Task: estimate the optB86b-vdW result for ScSb2S4I (space group P4/mmm).
Answer: calculated Eg 0.00 eV

Task: estimate the DFT-LDA result for WVN2 (space group P6_3/mmc) (remark: doubtful: it includes the strain energy of another functional's geometry).
Answer: formation energy per atom -1.35 eV/atom

Task: estimate the GLLB-SC result for a 2D sheet of VReS4 (biaxial strain ε∥ = -1%).
Answer: hole effective mass (harmonic mean over directions) 2.576 m0

Q: What does PBE+D3(BJ) give for Cd2AsCl (space group P3m1)?
A: The elastic stiffness coefficient c44 is 5.12 GPa, the Poisson's ratio from the Hill-averaged bulk and shear moduli is 0.402, the longitudinal acoustic velocity (polycrystalline average) is 2.886 km s⁻¹, the transverse sound velocity vt of the polycrystalline aggregate is 1.167 km s⁻¹ and the elastic-constant Debye temperature TD is 127.4 K.

Q: What does r2SCAN meta-GGA give for Mo6PbSe4S4 (space group P-1)?
A: The calculated Eg is 0.00 eV.

Q: What does PET-MAD-S 1.6 (machine-learned potential) give for Sc3Y2AlN6 (space group P3m1)?
A: The formation energy per atom is -1.78 eV/atom.

Q: What does DFT-LDA give for RhIr3O8 (space group Cmmm)?
A: The elastic-constant Debye temperature TD is 477.4 K.

Task: estimate the GFN1-xTB (tight binding) result for NbW3S8 (space group P-6m2) (biaxial ε∥ = -2%, (0001) plane).
Answer: density of electronic states g(E) within roughly 0.4 eV on either side of the Fermi level 0.262 states/eV per atom, strain energy per atom 9.180 meV per atom and ⟨σ∥⟩ (tension positive) -4.613 GPa

Measurements on GaP (zincblende, F-43m) find a formation enthalpy of -100.4 kJ/mol (298.15 K).
Q: What does PET-MAD-S 1.6 (machine-learned potential) give for rock-salt GaP (space group Fm-3m)?
A: The formation energy per atom is -0.03 eV/atom.

Task: estimate the DFT (PBEsol) result for Ta2NbCo9 (space group P4/mmm) (15 GPa).
Answer: calculated Eg 0.00 eV

Task: estimate the DFT (PBEsol) result for InAlPAs (space group Pm).
Answer: mean atomic volume 24.0 Å3/atom

Task: estimate the DFT (PBEsol) result for CaFe2O4-type CaCo2O4 (uniaxial ε_[100] = +1%, ε⊥ = 0).
Answer: strain energy per atom 0.834 meV per atom and uniaxial stress σ (positive in tension) 3.317 GPa

Task: estimate the r2SCAN meta-GGA result for Na9Sn4 (space group Cmcm) (under biaxial strain of +3% in the (001) plane, other dimensions fixed).
Answer: density of electronic states g(E) within roughly 0.4 eV on either side of the Fermi level 0.293 states/eV per atom, strain energy per atom 8.653 meV per atom and ⟨σ∥⟩ (tension positive) 1.539 GPa

Q: What does DFT (PBEsol) give for InGaSb2 (space group P3m1)?
A: The crystallographic density Dx is 5.621 g/cm^3, the avg. NN distance rNN is 2.703 Å, the a is 4.468 Å, the c lattice constant is 21.94 Å and the average distance from the Ga site to its 4 nearest neighbors is 2.692 Å.

Q: What does DFT (PBE) give for GeSn3Si2N8 (space group C2) (biaxial ε∥ = +1.5%, (001) plane)?
A: The calculated direct gap Eg,dir is 1.201 eV.

Q: What does DFT (PBE) give for In2CO (space group Imma)?
A: The formation energy per atom is 0.08 eV/atom.